DFT results

Formula	System	Theory	Remark	Result
amorphous 2:1:3 indium-gallium-zinc oxide	Ga atom (bonded to 5 O; 3.47 Å from the defect) at interstitial H (charge +1; as a hydroxyl; nearest metals Zn at 2.3 Å, Zn at 2.5 Å, Zn at 2.5 Å, Zn at 2.6 Å and Ga at 2.8 Å)	r²SCAN	not checked against measurements; a learned potential made the glass; without the cell's charged background, about 0.2 eV higher per unit of positive charge; with the core hole its sign may differ	initial-state Ga 1s core-level shift (CLS) from the mean Ga binding energy in the defect-free film 0.28 eV; Ga 1s binding energy shift without final-state effects, relative to the same atom in the absence of the defect 0.10 eV
amorphous 1:2:1 indium-gallium-zinc oxide	Ga atom (bonded to 4 O; 3.06 Å from the defect) at an O vacancy holding two H (charge 0; as two H on metals; the missing O was bonded to 1 In, 1 Ga and 1 Zn; nearest metals Zn at 1.8 Å, Ga at 2.1 Å, In at 2.6 Å, Ga at 3.1 Å and Ga at 3.2 Å)	r²SCAN	not checked against measurements; a learned potential made the glass; with the core hole its sign may differ	initial-state Ga 1s core-level shift (CLS) from the mean Ga binding energy in the defect-free film -0.19 eV; Ga 1s binding energy shift without final-state effects, relative to the same atom in the absence of the defect -0.01 eV
amorphous InGaZnO4 (cooled at 3 K/ps)	Ga atom (bonded to 4 O; 3.30 Å from the defect) at an O vacancy holding one H (charge +1; as H on metal; the missing O was bonded to 1 In, 1 Ga and 1 Zn; nearest metals Zn at 1.8 Å, In at 2.0 Å, Ga at 2.5 Å, Ga at 3.3 Å and In at 3.7 Å)	r²SCAN	not checked against measurements; a learned potential made the glass; without the cell's charged background, about 0.2 eV higher per unit of positive charge; with the core hole its sign may differ	initial-state Ga 1s core-level shift (CLS) from the mean Ga binding energy in the defect-free film 0.08 eV; Ga 1s binding energy shift without final-state effects, relative to the same atom in the absence of the defect -0.06 eV
amorphous 2:3:1 indium-gallium-zinc oxide	Ga atom (bonded to 5 O; 3.78 Å from the defect) at interstitial H (charge -1; as a hydroxyl; nearest metals Ga at 2.5 Å, In at 2.6 Å, In at 2.7 Å, In at 3.0 Å and In at 3.2 Å)	r²SCAN	not checked against measurements; a learned potential made the glass; it may ionize in a larger cell; metals trap two of the electrons, and in HSE06 such forms are almost never as stable as charge +1; without the cell's charged background, about 0.2 eV higher per unit of positive charge; with the core hole its sign may differ	initial-state Ga 1s core-level shift (CLS) from the mean Ga binding energy in the defect-free film 0.17 eV; Ga 1s binding energy shift without final-state effects, relative to the same atom in the absence of the defect 0.14 eV
a-InGaO (In:Ga = 1:1)	Ga atom (neighbours O at 1.92, 1.94 and 2.05 Å; H at 1.70 Å; nearest metal Ga at 2.54 Å; 1.7 Å from the defect) at an O vacancy holding one H (charge -1; as H on metal; the missing O was bonded to 2 In and 2 Ga; nearest metals Ga at 1.9 Å, In at 2.1 Å, In at 2.2 Å, Ga at 2.3 Å and Ga at 3.6 Å)	r²SCAN	not checked against measurements; a learned potential made the glass; metals trap two of the electrons, and in HSE06 such forms are almost never as stable as charge +1; without the cell's charged background, about 0.2 eV higher per unit of positive charge; with the core hole its sign may differ	initial-state Ga 1s core-level shift (CLS) from the mean Ga binding energy in the defect-free film -0.09 eV; Ga 1s binding energy shift without final-state effects, relative to the same atom in the absence of the defect 0.01 eV
a-InGaO (In:Ga = 1:5)	Ga atom (bonded to 4 O; to 5 O without the defect; 3.87 Å from the defect) at an O vacancy (charge +2; the missing O was bonded to 3 Ga; nearest metals Ga at 2.1 Å, Ga at 2.5 Å, Ga at 2.8 Å, Ga at 3.1 Å and Ga at 3.2 Å)	r²SCAN	not checked against measurements; a learned potential made the glass; without the cell's charged background, about 0.2 eV higher per unit of positive charge; with the core hole its sign may differ	initial-state Ga 1s core-level shift (CLS) from the mean Ga binding energy in the defect-free film 0.07 eV; Ga 1s binding energy shift without final-state effects, relative to the same atom in the absence of the defect -0.01 eV
a-GaZnO (Ga:Zn = 1:5)	Ga atom (neighbours O at 1.84, 1.94, 1.95, 1.99 and 2.11 Å; nearest metal Zn at 2.90 Å), defect-free, quenched sample 3	r²SCAN	not checked against measurements; a learned potential made the glass	initial-state Ga 1s core-level shift (CLS) from the mean Ga binding energy in the defect-free film 0.15 eV
a-GaZnO (Ga:Zn = 1:2)	Ga atom (bonded to 4 O; 3.85 Å from the defect) at an O vacancy holding two H (charge 0; as two H on metals; the missing O was bonded to 1 Ga and 3 Zn; nearest metals Ga at 1.8 Å, Zn at 2.1 Å, Zn at 2.2 Å, Zn at 3.1 Å and Zn at 3.2 Å)	r²SCAN	not checked against measurements; a learned potential made the glass; includes a lasting rearrangement of the glass; with the core hole its sign may differ	initial-state Ga 1s core-level shift (CLS) from the mean Ga binding energy in the defect-free film 0.07 eV; Ga 1s binding energy shift without final-state effects, relative to the same atom in the absence of the defect 0.08 eV
amorphous In-Ga-Zn oxide (In:Ga:Zn = 1:3:6)	Ga atom (bonded to 4 O; 3.47 Å from the defect) at an O vacancy (charge 0; the missing O was bonded to 2 Ga and 2 Zn; nearest metals Ga at 1.5 Å, Zn at 1.6 Å, Zn at 2.3 Å, Ga at 2.7 Å and Ga at 3.5 Å)	r²SCAN	not checked against measurements; a learned potential made the glass; with the core hole its sign may differ	initial-state Ga 1s core-level shift (CLS) from the mean Ga binding energy in the defect-free film 0.06 eV; Ga 1s binding energy shift without final-state effects, relative to the same atom in the absence of the defect -0.10 eV
amorphous 3:2:1 indium-gallium-zinc oxide	Ga atom (bonded to 4 O; to 5 O without the defect; 2.20 Å from the defect) at an O vacancy holding one H (charge -1; as H on metal; the missing O was bonded to 1 In, 2 Ga and 1 Zn; nearest metals Ga at 1.8 Å, Ga at 2.2 Å, In at 2.5 Å, Ga at 3.0 Å and Zn at 3.2 Å)	r²SCAN	not checked against measurements; a learned potential made the glass; it may ionize in a larger cell; metals trap two of the electrons, and in HSE06 such forms are almost never as stable as charge +1; includes a lasting rearrangement of the glass; without the cell's charged background, about 0.2 eV higher per unit of positive charge; with the core hole its sign may differ	initial-state Ga 1s core-level shift (CLS) from the mean Ga binding energy in the defect-free film 0.09 eV; Ga 1s binding energy shift without final-state effects, relative to the same atom in the absence of the defect -0.02 eV
a-InGaO (In:Ga = 1:2)	Ga atom (neighbours O at 1.81, 1.82 and 1.90 Å; H at 1.62 Å; nearest metal Ga at 3.15 Å; 1.62 Å from the defect) at an O vacancy holding one H (charge +1; as H on metal; the missing O was bonded to 2 In and 1 Ga; nearest metals Ga at 1.7 Å, In at 2.1 Å, In at 2.3 Å, Ga at 3.4 Å and Ga at 3.5 Å)	r²SCAN	not checked against measurements; a learned potential made the glass; without the cell's charged background, about 0.2 eV higher per unit of positive charge; with the core hole its sign may differ	initial-state Ga 1s core-level shift (CLS) from the mean Ga binding energy in the defect-free film 0.47 eV; Ga 1s binding energy shift without final-state effects, relative to the same atom in the absence of the defect 0.83 eV
amorphous 4:1:1 indium-gallium-zinc oxide	Ga atom (bonded to 4 O; 2.94 Å from the defect) at interstitial H (charge -1; as H on metal; nearest metals Zn at 1.6 Å, In at 2.4 Å, Ga at 2.9 Å, In at 3.0 Å and In at 3.0 Å)	r²SCAN	not checked against measurements; a learned potential made the glass; usually not the lowest form at this charge; without the cell's charged background, about 0.2 eV higher per unit of positive charge; with the core hole its sign may differ	initial-state Ga 1s core-level shift (CLS) from the mean Ga binding energy in the defect-free film 0.07 eV; Ga 1s binding energy shift without final-state effects, relative to the same atom in the absence of the defect 0.04 eV
a-GaZnO (Ga:Zn = 2:1)	Ga atom (bonded to 5 O; 3.51 Å from the defect) at an O vacancy holding one H (charge -1; as H on metal; the missing O was bonded to 2 Ga and 1 Zn; nearest metals Ga at 1.6 Å, Zn at 1.8 Å, Ga at 3.1 Å, Zn at 3.4 Å and Ga at 3.5 Å)	r²SCAN	not checked against measurements; a learned potential made the glass; metals trap two of the electrons; without the cell's charged background, about 0.2 eV higher per unit of positive charge; with the core hole its sign may differ	initial-state Ga 1s core-level shift (CLS) from the mean Ga binding energy in the defect-free film -0.09 eV; Ga 1s binding energy shift without final-state effects, relative to the same atom in the absence of the defect 0.11 eV
amorphous-phase Ga2O3	Ga atom (neighbours O at 1.82, 1.83, 1.98, 2.01 and 2.22 Å; nearest metal Ga at 2.82 Å; 2.66 Å from the defect) at an O vacancy (charge +2; the missing O was bonded to 3 Ga; nearest metals Ga at 2.4 Å, Ga at 2.7 Å, Ga at 2.8 Å, Ga at 3.0 Å and Ga at 3.0 Å)	r²SCAN	not checked against measurements; a learned potential made the glass; without the cell's charged background, about 0.2 eV higher per unit of positive charge; with the core hole its sign may differ	initial-state Ga 1s core-level shift (CLS) from the mean Ga binding energy in the defect-free film 0.28 eV; Ga 1s binding energy shift without final-state effects, relative to the same atom in the absence of the defect 0.55 eV
a-GaZnO (Ga:Zn = 5:1)	Ga atom (bonded to 4 O; 3.86 Å from the defect) at interstitial H (charge +1; as a hydroxyl; nearest metals Ga at 2.3 Å, Ga at 2.4 Å, Ga at 2.5 Å, Ga at 2.6 Å and Ga at 3.4 Å)	r²SCAN	not checked against measurements; a learned potential made the glass; includes a lasting rearrangement of the glass; without the cell's charged background, about 0.2 eV higher per unit of positive charge; with the core hole its sign may differ	initial-state Ga 1s core-level shift (CLS) from the mean Ga binding energy in the defect-free film 0.33 eV; Ga 1s binding energy shift without final-state effects, relative to the same atom in the absence of the defect -0.02 eV
amorphous 1:4:1 indium-gallium-zinc oxide	Ga atom (bonded to 4 O; 3.92 Å from the defect) at an O vacancy holding one H (charge +1; as H on metal; the missing O was bonded to 2 Ga and 1 Zn; nearest metals Ga at 1.9 Å, Ga at 1.9 Å, Zn at 2.3 Å, Zn at 3.6 Å and Zn at 3.7 Å)	r²SCAN	not checked against measurements; a learned potential made the glass; without the cell's charged background, about 0.2 eV higher per unit of positive charge; with the core hole its sign may differ	initial-state Ga 1s core-level shift (CLS) from the mean Ga binding energy in the defect-free film -0.18 eV; Ga 1s binding energy shift without final-state effects, relative to the same atom in the absence of the defect 0.10 eV
a-GaZnO (Ga:Zn = 1:1)	Ga atom (bonded to 4 O; 3.06 Å from the defect) at interstitial H (charge -1; as H on metal; nearest metals Ga at 1.5 Å, Zn at 2.8 Å, Zn at 2.9 Å, Ga at 3.1 Å and Ga at 3.2 Å)	r²SCAN	not checked against measurements; a learned potential made the glass; usually not the lowest form at this charge; without the cell's charged background, about 0.2 eV higher per unit of positive charge; with the core hole its sign may differ	initial-state Ga 1s core-level shift (CLS) from the mean Ga binding energy in the defect-free film 0.11 eV; Ga 1s binding energy shift without final-state effects, relative to the same atom in the absence of the defect 0.04 eV
amorphous 1:3:2 indium-gallium-zinc oxide	Ga atom (bonded to 5 O; to 4 O without the defect; 3.49 Å from the defect) at an O vacancy (charge +2; the missing O was bonded to 2 Ga and 1 Zn; nearest metals Ga at 1.9 Å, Zn at 2.6 Å, Ga at 2.6 Å, Ga at 3.3 Å and Zn at 3.4 Å)	r²SCAN	not checked against measurements; a learned potential made the glass; without the cell's charged background, about 0.2 eV higher per unit of positive charge; with the core hole its sign may differ	initial-state Ga 1s core-level shift (CLS) from the mean Ga binding energy in the defect-free film -0.09 eV; Ga 1s binding energy shift without final-state effects, relative to the same atom in the absence of the defect -0.17 eV
amorphous In-Ga-Zn oxide (In:Ga:Zn = 3:1:2)	Ga atom (bonded to 4 O; 2.34 Å from the defect) at interstitial H (charge -1; as a hydroxyl; nearest metals Ga at 2.3 Å, Zn at 2.5 Å, In at 2.6 Å, In at 2.8 Å and Zn at 2.8 Å)	r²SCAN	not checked against measurements; a learned potential made the glass; it may ionize in a larger cell; metals trap two of the electrons, and in HSE06 such forms are almost never as stable as charge +1; without the cell's charged background, about 0.2 eV higher per unit of positive charge; with the core hole its sign may differ	initial-state Ga 1s core-level shift (CLS) from the mean Ga binding energy in the defect-free film 0.27 eV; Ga 1s binding energy shift without final-state effects, relative to the same atom in the absence of the defect 0.22 eV
a-InGaO (In:Ga = 3:1)	Ga atom (bonded to 4 O; 3.65 Å from the defect) at an O vacancy holding one H (charge +1; as H on metal; the missing O was bonded to 2 In and 2 Ga; nearest metals Ga at 1.9 Å, In at 2.3 Å, Ga at 2.4 Å, In at 2.5 Å and Ga at 3.4 Å)	r²SCAN	not checked against measurements; a learned potential made the glass; the structure isn't a minimum in HSE06; includes a lasting rearrangement of the glass; without the cell's charged background, about 0.2 eV higher per unit of positive charge; with the core hole its sign may differ	initial-state Ga 1s core-level shift (CLS) from the mean Ga binding energy in the defect-free film 0.16 eV; Ga 1s binding energy shift without final-state effects, relative to the same atom in the absence of the defect 0.23 eV
amorphous In-Ga-Zn oxide (In:Ga:Zn = 1:1:2)	Ga atom (bonded to 4 O; 2.37 Å from the defect) at interstitial H (charge -1; as a hydroxyl; nearest metals Ga at 2.3 Å, Ga at 2.4 Å, In at 2.8 Å, In at 2.8 Å and Zn at 2.9 Å)	r²SCAN	not checked against measurements; a learned potential made the glass; it may ionize in a larger cell; metals trap two of the electrons, and in HSE06 such forms are almost never as stable as charge +1; includes a lasting rearrangement of the glass; without the cell's charged background, about 0.2 eV higher per unit of positive charge; with the core hole its sign may differ	initial-state Ga 1s core-level shift (CLS) from the mean Ga binding energy in the defect-free film -0.17 eV; Ga 1s binding energy shift without final-state effects, relative to the same atom in the absence of the defect -0.06 eV
amorphous 2:1:1 indium-gallium-zinc oxide	Ga atom (bonded to 4 O; 3.70 Å from the defect) at interstitial H (charge -1; as H on metal; nearest metals In at 1.8 Å, In at 2.7 Å, Zn at 2.8 Å, Zn at 2.9 Å and Zn at 3.5 Å)	r²SCAN	not checked against measurements; a learned potential made the glass; usually not the lowest form at this charge; without the cell's charged background, about 0.2 eV higher per unit of positive charge; with the core hole its sign may differ	initial-state Ga 1s core-level shift (CLS) from the mean Ga binding energy in the defect-free film -0.17 eV; Ga 1s binding energy shift without final-state effects, relative to the same atom in the absence of the defect -0.01 eV